Calculated properties

A (001) film of HfZrCuSi4 (about 7 Å thick (on the ordered crystal's own axes)) was studied in SG4, where its DOS near E_F (about ±0.2 eV) equals 0.445 states/eV per atom.
a Ge₃C(112̄0) slab (No. 166) (5.4 Å film) was studied in DFT (LDA), where its DOS near E_F (about ±0.2 eV) equals 0.129 states/eV per atom.
Within DFT-PBEsol, the (010) surface of IrCo2Cu2Al5 (C2/m) (4.0 Å film) is found to have a DOS near E_F (about ±0.2 eV) of 0.581 states/eV per atom.
Within DFT-r2SCAN, a SrMg₂Pt(001) slab (No. 63) (16.2 Å film) is found to have a DOS near E_F (about ±0.2 eV) of 0.522 states/eV per atom.
Within MS-PBEl, a LaPdSi(112̄0) slab (No. 194) (4.2 Å film) is found to have a DOS near E_F (about ±0.2 eV) of 1.080 states/eV per atom.
a Ru₄PdSi₅(110) slab (No. 123) (8.2 Å film) was studied in DFT-r2SCAN, where its DOS near E_F (about ±0.2 eV) equals 0.401 states/eV per atom.
Within DFT-PBEsol, a TiCoNi₂Al₂(010) slab (No. 65) (12.4 Å film) is found to have a DOS near E_F (about ±0.2 eV) of 0.499 states/eV per atom.
Within HSE12s, Ti₃Ir₂CuGaAl₂ (No. 38) is found to have a DOS near E_F (about ±0.2 eV) of 0.312 states/eV per atom.
The (110) surface of Ni3In4 (C2/m) (11.6 Å film) was studied in WC, where its DOS near E_F (about ±0.2 eV) equals 0.610 states/eV per atom.
Within DFT-r2SCAN, a CoGa₂(010) slab (No. 70) (8.7 Å film) is found to have a DOS near E_F (about ±0.2 eV) of 0.708 states/eV per atom.
Within DFT-PBEsol, an YPt₃As(100) slab (No. 107) (10.0 Å film) is found to have a DOS near E_F (about ±0.2 eV) of 0.636 states/eV per atom.
Within DFT-PBEsol, Si₃C (No. 187) (remark: doubtful) is found to have a DOS near E_F (about ±0.2 eV) of 0.249 states/eV per atom.
Within GAM, a CrPd₃Cu₃(0001) slab (No. 176) (11.0 Å film) (remark: not the ground state) is found to have a DOS near E_F (about ±0.2 eV) of 0.678 states/eV per atom, a spin polarization P close to the Fermi level of 55.17 % and a largest atomic spin magnetic moment of 3.689 μB.
Within rev-vdW-DF2, the (11-20) surface of Ba2PtGa (R3m) (6.7 Å film) is found to have a DOS near E_F (about ±0.2 eV) of 1.084 states/eV per atom.
a BaAg₃Sb₂(110) slab (No. 12) (13.2 Å film) was studied in SCAN+rVV10, where its DOS near E_F (about ±0.2 eV) equals 0.195 states/eV per atom.
Within WC, a ZrNiAl-type LaPdSn(101̄0) slab (19.7 Å film) is found to have a DOS near E_F (about ±0.2 eV) of 0.463 states/eV per atom.
a CaPd₂In₇(100) slab (No. 139) (9.2 Å film) was studied in HSE12 (remark: doubtful), where its DOS near E_F (about ±0.2 eV) equals 0.507 states/eV per atom.
Within r2SCAN+rVV10, the (10-10) surface of Hf3Rh2NiGa3 (P-62m) (12.3 Å film) is found to have a DOS near E_F (about ±0.2 eV) of 0.541 states/eV per atom.
a NiAuSn₃(100) slab (No. 14) (13.1 Å film) was studied in r2SCAN+rVV10 (remark: doubtful), where its DOS near E_F (about ±0.2 eV) equals 0.422 states/eV per atom.
Ga₅N₂P₂Sb (No. 160) was studied in BEEF-vdW (remark: doubtful), where its DOS near E_F (about ±0.2 eV) equals 0.167 states/eV per atom.
rutile-type RuO₂ was studied in HSEsol, where its DOS near E_F (about ±0.2 eV) equals 0.193 states/eV per atom.
Within r2SCAN+SOC, CaY2Cu (P4/mmm) is found to have a DOS near E_F (about ±0.2 eV) of 0.942 states/eV per atom and an average electron speed at the Fermi level of 2.916 10⁵ m/s.
Within DFT (LDA), Ag₄Cu (No. 15) is found to have a DOS near E_F (about ±0.2 eV) of 0.257 states/eV per atom.
Mn2Ga2Se5 (P-3m1) was studied in DFT (LDA) (remark: not the ground state), where its DOS near E_F (about ±0.2 eV) equals 0.285 states/eV per atom and its largest atomic spin magnetic moment equals 4.073 μB.